DFT results

## Ti2Mo2GeSi (P4mm)
HSE06 hybrid DFT results
density of states within about 0.2 eV of the Fermi energy: 0.469 states/eV per atom

## LiYS2 (I41/amd), (001)-plane biaxial strain: -1.6%
SevenNet-l3i5 (machine-learned potential) results
elastic strain energy: 5.681 meV atom⁻¹
mean in-plane stress σ_∥ (positive = tensile): -2.818 GPa

## Ca2CdI6 (P-31m)
PET-OMat-S+D3(BJ) (machine-learned potential) results
elastic stiffness constant C44: 5.73 GPa
ν_H: 0.278

## BaCa2Zn2 (Cmmm)
r2SCAN meta-GGA results
bulk modulus B: 22 GPa

## ZnPd5Al4 (P4/mmm)
r2SCAN meta-GGA results
phonon-limited basal-plane resistivity at 300 K: 8.677 μΩ-cm
phonon-limited resistivity along the c axis at 300 K: 9.346 μΩ-cm
electron-phonon coupling strength λ: 0.423
300 K electron mean free path: 12.58 nm

## Ca3Li2Al (P4/mmm)
optB88-vdW results
density of states within about 0.2 eV of the Fermi energy: 0.785 states/eV per atom

## In4S3 (R-3m)
PET-MAD-S 1.6 (machine-learned potential) results
bulk modulus B: 41 GPa

## CsRb2NbSe3Te (Cm)
DFT (PBEsol) results
average electronic part of the relative permittivity: 4.529
orientationally averaged refractive index in the long-wavelength limit: 2.128